First-principles data

1. BeHgSnSe4 (I-4): PET-OMAD-S (machine-learned potential) G_H 19.44 GPa, Hill-averaged Young's modulus 49.59 GPa, C11 52.44 GPa, C12 22.94 GPa, C13 31.95 GPa, C33 54.88 GPa
2. In7P3As3Sb (Imm2): DFT (PBEsol) G_H 26.93 GPa, Hill-averaged Young's modulus 69.87 GPa, Hill-averaged Poisson ratio 0.297, empirically predicted hardness H_V 4.066 GPa, longitudinal acoustic velocity (polycrystalline average) 4.198 km/s, aggregate shear-wave velocity V_S 2.254 km/s
3. MgCu₂HfTe₄ (I4̄2m): PET-OMat-S+D3(BJ) (machine-learned potential) G_H 10.64 GPa, Hill-averaged Young's modulus 29.88 GPa, C11 59.82 GPa, C12 47.82 GPa, C13 46.97 GPa, C33 65.51 GPa
4. C₆Cl₄F₈N₂O₆ (P1̄): rVV10 G_H 3.42 GPa, Hill-averaged Young's modulus 9.38 GPa, Hill-averaged Poisson ratio 0.370
5. MnRuSi₄ (P4/mmm): MACE-MPA-0 (machine-learned potential) G_H 107.1 GPa, Hill-averaged Young's modulus 268.7 GPa, C11 314.1 GPa, C12 120.2 GPa, C13 104.0 GPa, C33 359.0 GPa
6. SnPt2S3Se3 (P3m1): PET-MAD-S 1.6+D3(BJ) (machine-learned potential) G_H 30.48 GPa, Hill-averaged Young's modulus 76.06 GPa, C11 155.0 GPa, C12 49.14 GPa, C13 22.47 GPa, C33 45.01 GPa
7. CsRbPtCl₄Br₂ (I4̄m2): DFT (PBEsol) G_H 6.95 GPa, Hill-averaged Young's modulus 17.50 GPa, C11 22.57 GPa, C12 6.08 GPa, C13 8.72 GPa
8. La₄CoBi₂ (I4/mmm): SevenNet-l3i5 (machine-learned potential) G_H 9.36 GPa, Hill-averaged Young's modulus 26.44 GPa, C11 66.84 GPa, C12 37.81 GPa, C13 40.72 GPa, C33 88.30 GPa
9. CsRbCaFeH₆ (P3m1): r2SCAN meta-GGA G_H 10.56 GPa, Hill-averaged Young's modulus 26.13 GPa, C11 28.22 GPa, C12 9.80 GPa, C13 0.85 GPa
10. TiPd₃Au₂ (Cmmm): PET-OMat-S (machine-learned potential) G_H 60.04 GPa, Hill-averaged Young's modulus 159.8 GPa, Hill-averaged Poisson ratio 0.331, longitudinal acoustic velocity (polycrystalline average) 4.252 km/s, aggregate shear-wave velocity V_S 2.137 km/s, Debye temperature derived from elastic moduli 283.0 K
11. Ti₃Co₂Ga₃ (P6̄2m): PET-OMat-S (machine-learned potential) G_H 72.29 GPa, Hill-averaged Young's modulus 182.9 GPa, C11 225.5 GPa, C12 91.00 GPa, C13 90.89 GPa, C33 179.8 GPa
12. Li₂UTe₃ (C2/m): SevenNet-0 (machine-learned potential) G_H 13.62 GPa, Hill-averaged Young's modulus 35.09 GPa, Hill-averaged Poisson ratio 0.288, longitudinal acoustic velocity (polycrystalline average) 2.689 km/s, aggregate shear-wave velocity V_S 1.468 km/s, Debye temperature derived from elastic moduli 160.9 K